Q: What does HSE give for Cr on the Hf site (CrHf) in HfZrO4 (space group Pc) (polar orthorhombic phase, Hf and Zr in alternate (001) planes, charge +1, spin 1/2, about C1 symmetry, nucleus: Zr with 7 O at 2.03 to 2.30 Å, 3.33 Å from the atom with the most spin) (remark: hardly checked against measurements for such a metal; may be spin-contaminated; the isotropic part is numerically unsure by about 3 MHz; the isotropic part lacks core polarization)?
A: The zirconium-91 principal hyperfine coupling (smallest in magnitude) is -11.2 MHz, the intermediate-magnitude principal value of the ⁹¹Zr hyperfine tensor is -11.8 MHz and the ⁹¹Zr principal hyperfine coupling constant of largest magnitude is -15.5 MHz.

Q: What does HSE give for In on the Zr site (InZr) in baddeleyite (ZrO2) (charge +1, spin 1, about C1 symmetry, nucleus: Zr with 7 O at 2.08 to 2.21 Å, 3.75 Å from the atom with the most spin) (remark: a lower, rearranged state exists; the isotropic part is numerically unsure by about 3 MHz; the isotropic part lacks core polarization)?
A: The zirconium-91 principal hyperfine coupling (smallest in magnitude) is 5.99 MHz, the intermediate-magnitude principal value of the ⁹¹Zr hyperfine tensor is 6.61 MHz and the ⁹¹Zr principal hyperfine coupling constant of largest magnitude is 7.07 MHz.